formula, case, theory, remark, ΔE relative to the polar Pca2_1 phase [meV per formula unit]
tetragonal (P42/nmc) Hf0.5Zr0.5O2 with Sc on 9.38% of the cation sites and V on 9.38% of the cation sites, "stress-free, one quasi-random Hf13Zr13Sc3V3O64 cell", DFT-PBEsol, the same calculation in r2SCAN+rVV10 missed its lab check, -13.0
"Mg:Hf0.25Zr0.75O2 in the antipolar Pbca phase, 3.12 cation% Mg, with compensating V_O on 1.56% of O sites", "fully relaxed, single Zr24Hf7MgO63 SQS", DFT (LDA), not checked against measurements, -11.5
tetragonal (P42/nmc) HfO2 with K on 6.25% of the cation sites and compensating vacancies on 4.69% of the O sites, "stress-free, one quasi-random Hf30K2O61 cell", DFT (r2SCAN), "the same calculation in r2SCAN+rVV10 missed its lab check; the polar phase is strongly distorted; the tetragonal cell is distorted, and is tetragonal only on average", -53.2
"antipolar orthorhombic (Pbca) ZrO2 with La on 6.25% of the cation sites, Sc on 6.25% of the cation sites and compensating vacancies on 3.12% of the O sites", "stress-free, one quasi-random Zr28La2Sc2O62 cell", DFT (LDA), not checked against measurements; a more distorted form of the stress-free polar phase is lower, -5.1
monoclinic (P21/c) HfO2 with Mg on 6.25% of the cation sites and W on 6.25% of the cation sites, "stress-free, one quasi-random Hf28Mg2W2O64 cell", r²SCAN+rVV10, not checked against measurements, -38.8
"HfO2, tetragonal, S.G. P42/nmc, cation sites 6.25% Sr and 12.5% Ta", "fully relaxed, single Hf26Ta4Sr2O64 SQS", HSE06 on r²SCAN+rVV10 geometries, "the same calculation in r2SCAN+rVV10 missed its lab check; the tetragonal cell is distorted, and is tetragonal only on average", 15.9
"Mg-Mo co-doped m-HfO2 (P21/c), 3.12 cat% Mg and 3.12 cat% Mo", "fully relaxed, single Hf30MgMoO64 SQS", DFT (LDA), not checked against measurements, -47.7
"antipolar Pbca phase of HfO2 with Al and V substituted on 6.25% and 6.25% of the cation sites, respectively", "fully relaxed, single Hf28Al2V2O64 SQS", DFT-PBEsol, not checked against measurements, 9.9
antipolar orthorhombic (Pbca) ZrO2 with N on 1.56% of the anion sites and F on 1.56% of the anion sites, fully relaxed Zr32O62NF supercell, DFT-PBEsol, not checked against measurements, -9.7
tetragonal (P42/nmc) Hf0.25Zr0.75O2 with Ge on 3.12% of the cation sites, "stress-free, one quasi-random Zr24Hf7GeO64 cell", HSE06 on r²SCAN+rVV10 geometries, the same calculation in r2SCAN+rVV10 missed its lab check, 12.4
"antipolar orthorhombic (Pbca) ZrO2 with Al on 12.5% of the cation sites and compensating vacancies on 3.12% of the O sites, with the dopants clustered on neighbouring sites", fully relaxed Zr28Al4O62 supercell, HSE06 on r²SCAN+rVV10 geometries, not checked against measurements, 5.9
monoclinic (P21/c) Hf0.75Zr0.25O2 with Si on 3.12% of the cation sites, "stress-free, one quasi-random Hf23Zr8SiO64 cell", DFT-PBEsol, not checked against measurements, -56.3
"ZrO2, tetragonal, S.G. P42/nmc, cation sites 6.25% Zn and 6.25% Mo", "fully relaxed, single Zr28Zn2Mo2O64 SQS", DFT (r2SCAN), "the same calculation in r2SCAN+rVV10 missed its lab check; the tetragonal cell is distorted, and is tetragonal only on average", -5.8
"monoclinic HfO2, space group P21/c, doped with holmium (12.5% of cation sites) and containing 3.12% compensating oxygen vacancies", "fully relaxed, single Hf28Ho4O62 SQS", r²SCAN+rVV10, not checked against measurements, -19.5
"antipolar Pbca phase of HfO2 with Sr and Mo substituted on 3.12% and 3.12% of the cation sites, respectively", "fully relaxed, single Hf30SrMoO64 SQS", r²SCAN+rVV10, not checked against measurements, -21.1
antipolar orthorhombic (Pbca) HfO2 with Tb on 12.5% of the cation sites and compensating vacancies on 3.12% of the O sites, "stress-free, one quasi-random Hf28Tb4O62 cell", DFT-PBEsol, not checked against measurements, -2.4
"La:Hf0.25Zr0.75O2 in the antipolar Pbca phase, 12.5 cation% La, with compensating V_O on 3.12% of O sites", "fully relaxed, single Zr21Hf7La4O62 SQS", DFT (LDA), not checked against measurements; the polar phase is strongly distorted, 7.0
"monoclinic Hf0.5Zr0.5O2, space group P21/c, doped with thulium (12.5% of cation sites) and containing 3.12% compensating oxygen vacancies", "fully relaxed, single Hf14Zr14Tm4O62 SQS", DFT-PBEsol, not checked against measurements, -30.9
tetragonal (P42/nmc) Hf0.5Zr0.5O2 with Ba on 6.25% of the cation sites and W on 6.25% of the cation sites, "stress-free, one quasi-random Hf14Zr14Ba2W2O64 cell", HSE06 on r²SCAN+rVV10 geometries, "the same calculation in r2SCAN+rVV10 missed its lab check; the tetragonal cell is distorted, and is tetragonal only on average", -16.5
monoclinic (P21/c) HfO2 with Al on 9.38% of the cation sites and V on 9.38% of the cation sites, "stress-free, one quasi-random Hf26Al3V3O64 cell", DFT (LDA), not checked against measurements, -50.5
"t-ZrO2 (P42/nmc) doped with N and H at 1.56% and 1.56% of the anion positions, respectively", fully relaxed Zr32O62NH supercell, HSE06 on r²SCAN+rVV10 geometries, the same calculation in r2SCAN+rVV10 missed its lab check, 30.6
"P42/nmc-phase Hf0.5Zr0.5O2 whose cation sites are 12.5% Ho and whose O sites are 3.12% vacant, the vacancies compensating the dopant", "fully relaxed, single Hf14Zr14Ho4O62 SQS", r²SCAN+rVV10, this method missed its lab check, -15.6
"antipolar Pbca phase of HfO2 with Sc and P substituted on 9.38% and 9.38% of the cation sites, respectively", "fully relaxed, single Hf26Sc3P3O64 SQS", DFT (LDA), not checked against measurements, 12.5
"charge-compensated Ba-doped Hf0.75Zr0.25O2, space group Pbcn (No. 60), 3.12% cation-site doping, 1.56% of O sites vacant", "fully relaxed, single Hf23Zr8BaO63 SQS", DFT-PBEsol, not checked against measurements, 76.1
"antipolar Pbca phase of HfO2 with Y and P substituted on 3.12% and 3.12% of the cation sites, respectively", "fully relaxed, single Hf30YPO64 SQS", r²SCAN+rVV10, not checked against measurements, -1.9
"P42/nmc-phase Hf0.25Zr0.75O2 whose cation sites are 6.25% La and whose O sites are 1.56% vacant, the vacancies compensating the dopant", "fully relaxed, single Zr23Hf7La2O63 SQS", HSE06 on r²SCAN+rVV10 geometries, the same calculation in r2SCAN+rVV10 missed its lab check, 11.7
antipolar Pbca ZrO2 co-doped with 3.12% V on the cation sublattice and 1.56% N on the anion sublattice, "fully relaxed, single Zr31VO63N SQS", DFT (LDA), not checked against measurements, -10.8
"P42/nmc-phase ZrO2 whose cation sites are 6.25% Tm and whose O sites are 1.56% vacant, the vacancies compensating the dopant", "fully relaxed, single Zr30Tm2O63 SQS", DFT-PBEsol, the same calculation in r2SCAN+rVV10 missed its lab check, -1.0
tetragonal (P42/nmc) Hf0.5Zr0.5O2 with Cr on 18.8% of the cation sites and compensating vacancies on 4.69% of the O sites, "stress-free, one quasi-random Hf13Zr13Cr6O61 cell", DFT (r2SCAN), "the same calculation in r2SCAN+rVV10 missed its lab check; the tetragonal cell is distorted, and is tetragonal only on average; an electronic state is unsure", 3.1
"P42/nmc-phase Hf0.75Zr0.25O2 whose cation sites are 6.25% Sr and whose O sites are 3.12% vacant, the vacancies compensating the dopant", "fully relaxed, single Hf23Zr7Sr2O62 SQS", DFT-PBEsol, "the same calculation in r2SCAN+rVV10 missed its lab check; the tetragonal cell is distorted, and is tetragonal only on average", -17.7
"monoclinic Hf0.25Zr0.75O2, space group P21/c, doped with barium (6.25% of cation sites) and containing 3.12% compensating oxygen vacancies", "fully relaxed, single Zr23Hf7Ba2O62 SQS", DFT (LDA), not checked against measurements, -16.1
tetragonal P42/nmc Hf0.5Zr0.5O2 with La substituting 3.12% of the cation sites and F substituting 1.56% of the anion sites, "fully relaxed, single Zr16Hf15LaO63F SQS", DFT (r2SCAN), the same calculation in r2SCAN+rVV10 missed its lab check, 51.4